Calculated properties

Calculations on La2CuNiO6 in C2/m with r²SCAN yield a theoretical density of 7.27 g/cc, an energy above the lowest-energy combination of other phases of -4 meV/atom, a cohesion energy of 5.73 eV per atom and a density of states at the Fermi level of 0.15 per eV per atom. With r²SCAN+D4, we obtain for rhombohedral Sb2Se3 in R-3m a theoretical density of 5.83 g/cc. As measured, Sb2Se3 (orthorhombic, Pnma) has a density of 5.81 g/cm³ (298 K). With r²SCAN, we obtain for RbHf12B27 in P6/mmm a theoretical density of 9.87 g/cc, an energy above the lowest-energy combination of other phases of 56 meV/atom, a cohesion energy of 7.01 eV per atom and a density of states at the Fermi level of 0.12 per eV per atom. Calculations on AcRuGe3 in Pm-3n with r²SCAN yield a theoretical density of 8.89 g/cc, an energy above the lowest-energy combination of other phases of 112 meV/atom, a cohesion energy of 4.80 eV per atom and a density of states at the Fermi level of 0.54 per eV per atom. With r²SCAN, we obtain for K2CuHgInS4 in C2/c a theoretical density of 4.23 g/cc, an energy above the lowest-energy combination of other phases of 46 meV/atom and a cohesion energy of 3.09 eV per atom. With r²SCAN+rVV10, we obtain for Rb15Ag8Tb8CuCl48 in R3m a theoretical density of 3.63 g/cc and an energy above the lowest-energy combination of other phases of 43 meV/atom. Calculations on Ni2Ir3B3 in Imm2 with r²SCAN yield a theoretical density of 14.60 g/cc, an energy above the lowest-energy combination of other phases of 102 meV/atom, a cohesion energy of 6.31 eV per atom and a density of states at the Fermi level of 0.51 per eV per atom. With PBEsol, we obtain for Al2S3 in Pbcn a theoretical density of 3.00 g/cc and an energy above the lowest-energy combination of other phases of 57 meV/atom. When Al2S3 (wurtzite) is measured, the density is 2550 kg/m³, or 2.55 g/cm³.